First-principles data

Calculations on randomly distributed substitutional Pt on Ni sites in cubic NiSi2 (nickel disilicide) (#225) (2.9 per 100 lattice sites, or 9% of the Ni sites) with PBEsol yield a d_min(Pt–Pt) of 3.86 angstrom, a minimum interatomic distance r_min for Pt-Ni pairs of 3.80 angstrom, a minimum interatomic distance r_min for Pt-Si pairs of 2.43 angstrom, a d_min(Ni–Ni) of 3.73 angstrom, a minimum interatomic distance r_min for Ni-Si pairs of 2.31 angstrom and a d_min(Si–Si) of 2.53 angstrom.